1. W (Pm-3n), dissolved Ca: r2SCAN (remark: this method missed its lab check on differences between solutes) equilibrium Ea for diffusion via vacancies, from the ground-state site 5.93 eV
2. tantalum metal (Im3̄m), dissolved Ga: optB86b-vdW on r²SCAN geometries (remark: the same calculation in r2SCAN missed its lab check on differences between solutes) equilibrium Ea for diffusion via vacancies, from the ground-state site 3.64 eV
3. zirconium (P6₃/mmc), dissolved Mn: RPBE on r²SCAN geometries (remark: the same calculation in r2SCAN missed its lab check on differences between solutes) equilibrium Ea for diffusion via vacancies, from the ground-state site 2.91 eV